{"compound": "AlGa2Au3", "system": "slab cut parallel to the (001) plane, ~10 Å slab cut parallel to the {001} planes of the tetragonal parent structure", "method": "DFT-r2SCAN", "remark": "doubtful", "density of states within about 0.2 eV of the Fermi level [states/eV per atom]": 0.246}
{"compound": "tetragonal Ni2UAs2", "space_group": "P4/nmm, tetragonal", "method": "DFT-r2SCAN", "density of states within about 0.2 eV of the Fermi level [states/eV per atom]": 0.625, "spin polarisation near the Fermi level [%]": 38.14, "largest spin moment on one atom [μB]": 2.263}